Simulation summary

At the DFT (PBEsol) level, Co$_{3}$Ni$_{2}$Ru (space group P3m1) shows a volume of 11.0 Å³/atom.